Computed values

O vacancy near the interface of monoclinic-phase ZrO2(001) on an amorphous SiO2 layer, 0.5 Å from interface 2 on the monoclinic ZrO2 side, 1 Si + 2 Zr neighbours
functional: r2SCAN
remark: one site in one model; a metastable level in HSE06; the same calculation in HSE06 missed its lab check
trap energy above the monoclinic ZrO2 valence band, +1/0 transition: 2.76 eV